Simulation summary

| compound | space group | functional | mean atomic volume [A^3/atom] |
|---|---|---|---|
| BeZnS2 | P-4m2 | r2SCAN | 16.9 |